Compound	Symmetry	System	Theory	Result
Sr4YTe5	I4/m	neutral Te vacancy (next to 4 Sr and 2 Y), 30-atom cell	WC	density of states within about 0.4 eV of the Fermi level 0.394 states/eV per atom
tetragonal AlN₂Sc	P4/nmm	(100) face, 12.3 Å thick film	optB88-vdW	calculated band gap 0.77 eV
triclinic Ba₂CaPbSSe₃	P1	-	r²SCAN	volume 31.3 Å³/atom
rhombohedral Pb₅S₃Te₂	R3̄m	-	r²SCAN	lattice constant a 4.383 Å; lattice constant c 53.59 Å; density 7.754 g/cm³; mean distance to the nearest neighbour 3.076 Å; shortest distance between two atoms 3.009 Å